Crystal; Space group; System; Theory; Remark; Result
cubic NTa(110); Fm-3m; 15.5 Å slab, a cut that shares one atomic plane's atoms between the two sides, with N outermost on one side and Ta on the other, reconstructed in a cell of 3.11 × 8.79 Å, on the side cut with N outermost, for the N atom 1.52 Å below the outermost atom; DFT-r2SCAN; "in r2SCAN the structure is unstable, or nearly so, even before it's strained; may depend on the slab's thickness; r2SCAN probably overstates the clean faces' magnetism; the clean faces are a reconstruction, which may need heat to form; the slab may have begun to change phase, so it may depend on the thickness; the slab has begun to turn into another phase"; "QTAIM atomic charge -1.55 e; d_min(N-Ta) 1.942 Å"
cubic Ge(111); Fd-3m; 29.5 Å slab, cut between atomic planes 2.46 Å apart, reconstructed in a cell of 4.02 × 6.96 Å, on one of the slab's two faces, for the Ge atom 0.81 Å below the outermost atom; DFT-r2SCAN; -; "QTAIM atomic charge 0.00 e; d_min(Ge-Ge) 2.438 Å"
Pd2Al3; P-3m1; (10-10) surface, D513 structure, 18.2 Å slab, cut between atomic planes 1.22 Å apart, with Al outermost on one side and Pd and Al on the other, reconstructed in a cell of 5.16 × 8.43 Å, on the side cut with Al outermost, for the Al atom 2.37 Å below the outermost atom; DFT-r2SCAN; -; "QTAIM atomic charge 1.58 e; d_min(Al-Pd) 2.569 Å"
cubic BN(111); F-43m; 18.8 Å slab, with a stepped cut in a cell of 5.11 × 5.11 Å at 60°, on one of the slab's two faces, for the B atom 1.83 Å below the outermost atom; DFT-r2SCAN; "may depend on the slab's thickness; the slab has begun to turn into another phase"; "QTAIM atomic charge 2.23 e; d_min(B-N) 1.545 Å"
hexagonal B2Hf(10-10); P6/mmm; AlB2-type structure, 16.3 Å slab, with a stepped cut in a cell of 4.69 × 4.69 Å at 96°, on one of the slab's two faces, for the Hf atom 1.44 Å below the outermost atom; DFT-r2SCAN; r2SCAN probably overstates the clean faces' magnetism; "QTAIM atomic charge 1.70 e; d_min(Hf-B) 2.315 Å"
cubic AlIr(111); Pm-3m; 15.5 Å slab, with a stepped cut in a cell of 4.23 × 7.33 Å, for the Al atom 0.52 Å below the outermost atom; DFT-r2SCAN; r2SCAN probably overstates the clean faces' magnetism; "QTAIM atomic charge 1.86 e; d_min(Al-Ir) 2.527 Å; local magnetic moment 0.00 μB"
cubic FLi(210); Fm-3m; 16.1 Å slab, cut between atomic planes 0.89 Å apart, with Li and F outermost on both sides, reconstructed in a cell of 3.99 × 8.92 Å, for the Li atom 1.71 Å below the outermost atom; DFT-r2SCAN; -; "QTAIM atomic charge 0.91 e; d_min(Li-F) 1.918 Å"